Computed values

Calculations on a surface Zr atom (bonded to 6 O, and to Cl of the adsorbate; 1.3 Å below the adsorbate-free surface's top heavy atom) beside intact adsorbed AlMe2Cl on pristine (-111) facet of m-ZrO2 (0.75 nm⁻² coverage) with r2SCAN+rVV10 yield a shortest Zr-O bond distance of 2.10 Å, a d_max(Zr–O) of 2.22 Å and a Zr–Cl bond length to the adsorbate of 2.72 Å.